Computed values

We ran PET-OMat-S (machine-learned potential) on Nb<sub>4</sub>AsP<sub>3</sub> [C2] (-1.2% strain applied along the [010] axis) and found that its volume is 16.5 Å³/atom. We ran MACE-MPA-0 (machine-learned potential) on V<sub>4</sub>CN<sub>3</sub> [Cmmm] and found that its shear modulus (Hill average) is 103.1 GPa, its Young's modulus (Hill average) is 277.0 GPa, its Poisson's ratio (Hill average) is 0.343, its longitudinal speed of sound in a polycrystal is 8.373 km/s, its transverse speed of sound in a polycrystal is 4.094 km/s and its elastic Debye temperature is 665.7 K.